Simulation summary

Q: What does r2SCAN ΔSCF on r2SCAN+rVV10 geometries give for a surface Mo atom (bonded to 10 Mo, and to Br of the adsorbate; level with the adsorbate-free surface's top heavy atom; one of 2 alike) beside intact adsorbed HBr on bare Mo(110) (coverage 0.89 per nm²) (remark: at best metastable, as a reacted form is lower)?
A: The Fermi-referenced Mo 3d5/2 XPS binding energy calibrated to a single measured peak is 227.73 eV, the ΔBE(Mo 3d5/2) vs. the substrate peak is -0.17 eV, the initial-state contribution to the Mo 3d5/2 core-level shift relative to the substrate peak is -0.03 eV and the final-state contribution to the Mo 3d5/2 core-level shift relative to the substrate peak is -0.14 eV.